First-principles data

C4H12I4N2 (space group P-1) (at 3 GPa) was studied in rVV10 (remark: doubtful), where its electron effective mass equals 1.05 electron masses. HfV6Mn2 (space group C2/m) was studied in rVV10, where its density of states within about 0.2 eV of the Fermi level equals 1.058 states/eV per atom.